DFT results

(331) LiPd2Al surface (Fm-3m, no. 225); r2SCAN; work function: 3.95 eV
(010) Hf3C2 surface (Fddd, no. 70); r2SCAN; work function: 3.58 eV
(10-14) V3Mn3Si2 surface (R32, no. 155), non-spin-polarized; r2SCAN; work function: 4.33 eV
BaRhZn3 (Imma), (100) surface; r2SCAN+rVV10; work function: 3.30 eV
LaVGe3 (P63/mmc), (21-30) surface; PBEsol; work function: 4.21 eV
MnFeB3 (Cmcm), (151) surface; r2SCAN; work function: 4.64 eV
(100) EuAu2Hg surface (Cmcm, no. 63); r2SCAN; work function: 4.36 eV
(210) Ti2MoIr surface (Fm-3m, no. 225); r2SCAN; work function: 3.99 eV
Ti6InBi (Pm-3), (321) surface; r2SCAN; work function: 3.62 eV
HfNiSi2 (P4/nmm), (101) surface, no spin; r2SCAN; work function: 4.87 eV
(101) Y2SnSb surface (Cmcm, no. 63); r2SCAN+rVV10; work function: 3.90 eV
(201) BaPd3Au2 surface (Cmmm, no. 65); r2SCAN; work function: 3.97 eV
CuGaO2 (Pna21), (100) surface; r2SCAN; work function: 4.82 eV
(21-32) V5Si3N surface (P6_3/mcm, no. 193); r2SCAN; work function: 4.21 eV
(10-11) CaNd5In3 surface (P-62m, no. 189); r2SCAN; work function: 3.11 eV
(20-1) Mg3NiGa3 surface (C2/m, no. 12), non-spin-polarized; r2SCAN; work function: 3.75 eV
(010) CrFe4 surface (Fmmm, no. 69); r2SCAN; work function: 4.83 eV
(201) Pd5Al2Si surface (Pbam, no. 55); LDA; work function: 5.11 eV
IrZnIn (Pmmm), (010) surface; r2SCAN; work function: 4.00 eV
(201) YCoSn surface (Pnma, no. 62); r2SCAN; work function: 3.83 eV
(01-15) TaV2C2 surface (R-3m, no. 166); LDA; work function: 4.43 eV
(100) MgHf3N4 surface (I4/mmm, no. 139); r2SCAN; work function: 1.91 eV
(110) MoSi2-type Au2Al surface; r2SCAN; work function: 4.80 eV
(112) MgIrSi surface (Pnma, no. 62); r2SCAN; work function: 4.33 eV
(103) Sc3Ni2Ir surface (P4/mmm, no. 123), non-spin-polarized; r2SCAN+rVV10; work function: 3.85 eV
(001) ScRh4In3 surface (I4/mmm, no. 139); LDA; work function: 4.34 eV
(100) B1 InSb surface; r2SCAN+rVV10; work function: 4.54 eV [measured: InSb (zinc blende, F-43m): work function = 4.77 eV]
LaPd2In2 (P21/m), (012) surface; r2SCAN; work function: 3.79 eV
(107) Sc2Mg4Co surface (I4/mmm, no. 139); r2SCAN; work function: 3.73 eV
Ir2Sn3 (P63/mmc), (0001) surface; PBEsol; work function: 4.20 eV
Hf6CO (P-31c), (2-1-12) surface; r2SCAN; work function: 3.97 eV
(121) La4AgTe3 surface (P2/c, no. 13); r2SCAN; work function: 2.93 eV